Simulation summary

| Crystal | Theory | max. Hf-C bond length (adsorbate) [angstrom] | d_Hf–O of the adsorbed species [angstrom] | d_C–O of the adsorbed species [angstrom] | d_Hf–N of the adsorbed species [angstrom] |
|---|---|---|---|---|---|
| Hf(CH3O)(MeCp)2(NH2) adsorbed on Hf/N-terminated HfN(100) | rev-vdW-DF2 | 2.82 | 2.17 | 1.42 | 2.22 |